Computed values

PBEsol on HSE06 geometries gives an N vacancy (charge +1; 5.3 Å into the amorphous Si3N4 from the interface at the N face (000-1) of GaN; nearest its centre are Si at 1.4 Å, Si at 2.0 Å and N at 2.3 Å) in a stack of slab of GaN with Si3N4-covered polar faces (remark: atoms' shifts narrowly missed their lab check; one small model of the interface; includes a wider rearrangement of the stack; atoms move off their sites; a bond of the stack has broken) an initial-state N 1s binding-energy shift caused by the defect (one atom 3.1 Å from the defect's centre, the higher in value of 2 sorts there) of 0.25 eV, an initial-state Si 2p binding-energy shift caused by the defect (one atom 3.1 Å from the defect's centre) of -0.17 eV, an initial-state N 1s binding-energy shift caused by the defect (one atom 3.2 Å from the defect's centre) of 1.83 eV and an initial-state N 1s binding-energy shift caused by the defect (one atom 3.3 Å from the defect's centre) of -1.84 eV. PBEsol on r2SCAN geometries predicts that an N vacancy (in the electrode's outer plane; nearest its centre are Ta at 1.8 Å, Ta at 2.2 Å and Ta at 2.2 Å) in a stack of amorphous Al2O3 sandwiched between TaN(001) electrodes with 4.8 additional O atoms/nm² (remark: atoms' shifts narrowly missed their lab check; one small model of the interface; the stack has a lower, rebuilt form) has an initial-state N 1s binding-energy shift caused by the defect (one atom 3.2 Å from the defect's centre) of 0.10 eV and an initial-state O 1s binding-energy shift caused by the defect (one atom 3.3 Å from the defect's centre) of -0.18 eV. PBEsol on r2SCAN geometries gives a Ti vacancy (in the electrode's outer plane; nearest its centre are N at 2.2 Å, N at 2.2 Å and N at 2.2 Å) in a stack of HfO2 (amorphous) contacted on both sides by TiN(001) (remark: atoms' shifts narrowly missed their lab check; one small model of the interface; the stack has a lower, rebuilt form) an initial-state N 1s binding-energy shift caused by the defect (mean over 2 atoms 2.2 Å from the defect's centre, the lower in value of 2 sorts there) of -0.65 eV, an initial-state N 1s binding-energy shift caused by the defect (mean over 2 atoms 2.2 Å from the defect's centre, the higher in value of 2 sorts there) of -0.55 eV, an initial-state N 1s binding-energy shift caused by the defect (one atom 2.3 Å from the defect's centre) of -0.56 eV, an initial-state O 1s binding-energy shift caused by the defect (one atom 2.3 Å from the defect's centre) of -0.81 eV, an initial-state Ti 2p binding-energy shift caused by the defect (one atom 2.7 Å from the defect's centre) of 0.20 eV and an initial-state Ti 2p binding-energy shift caused by the defect (one atom 2.8 Å from the defect's centre) of 0.15 eV.